| crystal | space group | case | method | remark | result | experimental value |
|---|---|---|---|---|---|---|
| Rb2N3Br | P4/mbm, tetragonal | gap: HSE06 | the Bethe-Salpeter equation (on r2SCAN's bands, from HSE06's gap) | - | photon energy of the first bright exciton (counted from HSE06's gap) 4.70 eV | - |
| HfNiGa | P-62m | - | r2SCAN | - | bulk modulus 163 GPa | - |
| Co4Mg9Y11 | Cmmm, orthorhombic | - | r2SCAN | the magnetic order is undecided | net moment 0.09 μB per atom | - |
| (11-21)-oriented Hg3Pd2Tm3 surface | P-62m, hexagonal | - | RPBE | - | adsorption energy of O by RPBE -2.02 eV; adsorption energy of OH by RPBE -1.66 eV; adsorption energy of O less that of OH by RPBE -0.36 eV | - |
| Zn3La4O9 | C2/c, monoclinic | - | HSE06 | - | calculated band gap 4.46 eV | - |
| Co4Fe3Ge2 | P-3m1, trigonal | Mn at infinite dilution | r2SCAN | - | heat of solution of Mn -0.48 eV; heat of solution of Mn at saturation 0.01 eV; change of volume by one atom of Mn 1.0 Å³ | - |
| AlBa3N3 | P63/m, hexagonal | - | HSE06 | - | calculated band gap 1.11 eV | - |
| Ir2Co | Immm, orthorhombic | - | r2SCAN | - | largest atomic moment 1.78 μB; magnetisation 0.48 T; size of the spin polarisation at Fermi level 1 %; lead of parallel spins over the best other order 7 meV per magnetic atom | - |
| hcp rhenium | P63/mmc, hexagonal | - | r2SCAN | - | density 21.06 g/cm³; cohesive energy 7.39 eV/atom; states at Fermi level 0.708 per eV per atom | density 21.02 g/cm³ (hcp, 293 K), cohesive energy 774 kJ/mol (sublimation enthalpy to atoms) |
| Nd2Te5 | Cmcm, orthorhombic | - | r2SCAN+D4 | - | density 7.03 g/cm³; energy above competing phases 2 meV/atom; states at Fermi level 0.16 per eV per atom | - |
| Pb7Ca | Fm-3m, cubic | - | r2SCAN | - | density 10.11 g/cm³; energy above competing phases 19 meV/atom; cohesive energy 2.91 eV/atom; states at Fermi level 0.41 per eV per atom | - |
| PrCsSe2 | R-3m, rhombohedral | Cu interstitial defect (Cu_i) | a hydrogen-like model (on r2SCAN+rVV10's band mass) | a hydrogen-like estimate; 4f levels left out | defect's donor level by HSE06, below the conduction-band bottom 0.04 eV; defect's deepest level by HSE06, from the nearer band edge 0.04 eV | - |